Calculated properties

Na3Li2Cu5O6F2 (P21/m)
functional: r2SCAN meta-GGA
remark: the magnetic order is undecided
largest atomic moment: 0.61 μB
magnetisation: 0.00 T
size of the spin polarisation at Fermi level: 0.00 %
lead of parallel spins over the best other order: -1 meV per magnetic atom